Crystal & Symmetry & Case & Method & Remark & Result \\
\hline
Mg2FeH6 & Fm-3m & +6.75% shear, axes [110] and [001] & DFT (r2SCAN) & - & E_strain 6.527 meV/atom; shear stress τ 4.339 GPa \\
Ta2N & P-31m & +2.4% uniaxial strain along [1-100], other dimensions held & PET-MAD-S 1.6 (machine-learned potential) & - & E_strain 8.700 meV/atom; applied uniaxial stress (σ > 0 for tension) 8.505 GPa \\
ordered Rb0.5K0.5ClF6 & R-3 & biaxial ε_∥ = +2%, (11-20) plane & DFT (r2SCAN) & - & E_strain 0.415 meV/atom; average in-plane stress (tensile positive) 0.768 GPa \\
Pt4GeTe5 & R-3m & +2.4% biaxial strain in the (11-20) plane & PET-OMat-S (machine-learned potential) & - & E_strain 9.257 meV/atom; average in-plane stress (tensile positive) 2.615 GPa \\
IrCu4Ag & P3m1 & [11-20] axis strained uniaxially by +3% & SevenNet-l3i5 (machine-learned potential) & - & E_strain 4.563 meV/atom; applied uniaxial stress (σ > 0 for tension) 3.357 GPa \\
brownmillerite Sr2In2O5 & Ima2 & [010] axis strained uniaxially by -1% & DFT (r2SCAN) & - & E_strain 0.678 meV/atom; applied uniaxial stress (σ > 0 for tension) -1.268 GPa \\
BeZn2Se2Te & P3m1 & +2.25% equibiaxial strain in (10-10), other strain components zero & PET-OMAD-S+D3(BJ) (machine-learned potential) & - & E_strain 10.18 meV/atom; average in-plane stress (tensile positive) 3.199 GPa \\
LiCd2GaS4 & I-4 & +4.5% equibiaxial strain in (001), other strain components zero & CHGNet 0.3.0 (machine-learned potential) & - & E_strain 23.94 meV/atom; average in-plane stress (tensile positive) 3.252 GPa \\
Pb7STe6 & C2/m & biaxial ε_∥ = +0.5%, (001) plane & DFT (PBEsol) & - & E_strain 0.411 meV/atom; average in-plane stress (tensile positive) 0.426 GPa \\
WIr & Cmmm & +1.5% shear, axes [001] and [100] & MACE-MPA-0 (machine-learned potential) & - & E_strain 1.773 meV/atom; shear stress τ 2.473 GPa \\
InBi & P4/nmm & [110] axis strained uniaxially by -2% & DFT (r2SCAN) & - & E_strain 1.284 meV/atom; applied uniaxial stress (σ > 0 for tension) -0.696 GPa \\
NbCo2 & P6_3/mmc & -4.5% equibiaxial strain in (10-10), other strain components zero & hybrid DFT (HSE06) & doubtful: the reference from which the result counts may be unsound & E_strain 60.27 meV/atom; average in-plane stress (tensile positive) -18.94 GPa \\
B3 BeTe & - & +2.25% shear, axes [110] and [001] & DFT (PBEsol) & - & E_strain 1.773 meV/atom; shear stress τ 1.144 GPa \\
SbSeI & Pnma & biaxial ε_∥ = +0.75%, (001) plane & rev-vdW-DF2 & - & E_strain 0.370 meV/atom; average in-plane stress (tensile positive) 0.267 GPa \\
TiCu2Al & P6_3/mmc & +1.5% equibiaxial strain in (0001), other strain components zero & EAM (force field) & - & E_strain 4.278 meV/atom; average in-plane stress (tensile positive) 2.867 GPa \\
orthorhombic CrB & - & +3% shear, axes [001] and [100] & PET-OMat-S (machine-learned potential) & - & E_strain 6.143 meV/atom; shear stress τ 7.952 GPa \\